Compound	Space group	Case	Functional	Result
orthorhombic tridymite (silicon(IV) oxide)	C222₁	+2% equibiaxial strain in (100)	rigid-ion Morse (force field)	strain energy 3.795 meV per atom; average in-plane stress (tensile positive) 2.087 GPa
Ga5PAs4	I-4m2	+1.6% biaxial strain in the (001) plane, other dimensions held	r²SCAN	strain energy 5.936 meV per atom; average in-plane stress (tensile positive) 2.580 GPa
zinc-blende CdTe	F-43m	+3% uniaxial strain along [110]	GGA-PBEsol	strain energy 3.685 meV per atom; uniaxial stress (tension positive) 1.151 GPa
Cs₂TiBr₅I	I4mm	-0.5% equibiaxial strain in (110)	GGA-PBEsol	strain energy 0.092 meV per atom; average in-plane stress (tensile positive) -0.087 GPa
Au3VSe4	P-43m	+1.5% biaxial strain in the (110) plane	WC	strain energy 1.910 meV per atom; average in-plane stress (tensile positive) 0.797 GPa
Zn5S2Se2Te	R3m	+3% biaxial strain in the (10-10) plane	LDA	strain energy 14.65 meV per atom; average in-plane stress (tensile positive) 3.537 GPa
Ga₂AlN₂P	Imm2	+0.5% equibiaxial strain in (100)	r2SCAN+D4	strain energy 0.683 meV per atom; average in-plane stress (tensile positive) 1.711 GPa
barium trisulfide	Aea2	uniaxial [010] strain of -1.2%	LDA	strain energy 0.478 meV per atom; uniaxial stress (tension positive) -0.452 GPa
Hf₄TaW₃Si₄	I4̄2m	-1.5% equibiaxial strain in (001)	MACE-MPA-0 (machine-learned potential)	strain energy 10.07 meV per atom; average in-plane stress (tensile positive) -6.332 GPa
Mg₂SSe	P4̄m2	+1.5% equibiaxial strain in (100)	rSCAN	strain energy 3.114 meV per atom; average in-plane stress (tensile positive) 1.398 GPa
V₂MoO₈	Cmm2	uniaxial [001] strain of +2%	r²SCAN	strain energy 0.527 meV per atom; uniaxial stress (tension positive) 0.600 GPa
ScGa2AlN4	P3m1	-4.5% biaxial strain in the (0001) plane	r²SCAN	strain energy 61.75 meV per atom; average in-plane stress (tensile positive) -19.55 GPa
ScIn₂GaN₄	C2/m	under biaxial strain of +3% in the (010) plane, other dimensions fixed	PET-MAD-S 1.6 (machine-learned potential)	strain energy 27.61 meV per atom; average in-plane stress (tensile positive) 11.86 GPa
WPtCd	P4/nmm	-3% equibiaxial strain in (001)	MACE-MPA-0 (machine-learned potential)	strain energy 31.73 meV per atom; average in-plane stress (tensile positive) -10.61 GPa
TeO3	R-3c	-3% biaxial strain in the (0001) plane	LDA	strain energy 10.07 meV per atom; average in-plane stress (tensile positive) -5.107 GPa
Cu₂CdHfSe₂Te₂	Fmm2	+0.5% equibiaxial strain in (001)	SevenNet-0 (machine-learned potential)	strain energy 0.159 meV per atom; average in-plane stress (tensile positive) 0.172 GPa